Computed values

compound; symmetry; functional; result
trigonal MgTi8S16; P-3m1; r2SCAN+rVV10; theoretical Eg (monolayer) 0.00 eV
rhombohedral Y2SnAt2; R-3m; HSE06 hybrid DFT; theoretical Eg (monolayer) 0.40 eV
monoclinic PdPtTe; C2/m; r2SCAN+rVV10; theoretical Eg (monolayer) 0.00 eV
Hf2TeSe3; P-3m1; HSE06 hybrid DFT; theoretical Eg (monolayer) 0.70 eV
orthorhombic AuAlS2; Ibam; HSE06 hybrid DFT; theoretical Eg (monolayer) 2.87 eV
monoclinic AgC5O3NH4S; C2; HSE06 hybrid DFT; theoretical Eg (monolayer) 2.65 eV
TaHSe2; R3m; HSE06 hybrid DFT; theoretical Eg (monolayer) 3.25 eV
monoclinic Ti3O5(OH)2; C2/m; r2SCAN+rVV10; "theoretical Eg (monolayer) 3.52 eV; theoretical minimum direct band gap of the monolayer 3.65 eV"
orthorhombic PdPTe; Pbcn; HSE06 hybrid DFT; theoretical Eg (monolayer) 1.52 eV
monoclinic TlIn2Sn2Cl7; C2/m; HSE06 hybrid DFT; theoretical Eg (monolayer) 3.42 eV
orthorhombic WTe2; Pmn21; r2SCAN+rVV10; theoretical Eg (monolayer) 0.00 eV
HfTiS4; C2/m; r2SCAN+rVV10; "theoretical Eg (monolayer) 0.70 eV; theoretical single-layer band gap including spin-orbit interaction 0.65 eV"
LaI2Cl; Cmcm; r2SCAN+rVV10; "theoretical Eg (monolayer) 3.11 eV; theoretical single-layer band gap including spin-orbit interaction 2.93 eV"
orthorhombic TaRuSe4; Pmn21; r2SCAN+rVV10; theoretical Eg (monolayer) 0.00 eV
monoclinic NiPSe4; C2/m; r2SCAN+rVV10; theoretical Eg (monolayer) 0.00 eV
orthorhombic ZrSnS4; Pmn21; HSE06 hybrid DFT; theoretical Eg (monolayer) 1.16 eV